Simulation summary

Cs2LiYH6 (space group Fm-3m) was studied in r2SCAN+rVV10, where its cell volume per atom equals 17.8 Å3/atom. KZnH3 (space group Pm-3m) was studied in DFT (r2SCAN), where its cell volume per atom equals 11.1 Å3/atom. Within r2SCAN+rVV10, FeIn$_2$GaTe$_4$ (space group C2) is found to have a cell volume per atom of 29.7 Å3/atom. D022 HfAl$_3$ (space group I4/mmm) was studied in DFT (r2SCAN), where its cell volume per atom equals 17.0 Å3/atom. Within DFT (r2SCAN), K$_2$(IO$_3$)(NO$_3$) (space group R3) is found to have a cell volume per atom of 17.9 Å3/atom. Within DFT (r2SCAN), La4CH2Br2 (space group R-3m) is found to have a cell volume per atom of 22.7 Å3/atom. LaGeSi (space group P$\bar{6}$m2) was studied in DFT (LDA), where its cell volume per atom equals 21.6 Å3/atom. Within HSE06+D3, HfSe$_2$ (space group P$\bar{3}$m1) is found to have a cell volume per atom of 23.8 Å3/atom.